DFT results

Sn substituting for Au at the Σ7 (321)[-111] symmetric tilt grain boundary in fcc Au, uniaxial tensile strain along the GB normal at 0 K with fixed transverse dimensions, one tin atom per 0.32 nm² of GB, bicrystal of 44 sites, 5.1 Å wide at its narrowest, 12 Å between GBs, strain measured from the undoped bicrystal's length
functional: r2SCAN meta-GGA
distance between the Au-Au neighbours that the load stretches most (at 0% strain): 2.94 Å
radius of the largest void, to the nearest nucleus (at 0% strain): 2.3 Å
radius of the largest void, to the nearest nucleus (at 24% strain): 2.8 Å
largest lateral slip between neighbouring atoms (at 24% strain): 3.9 Å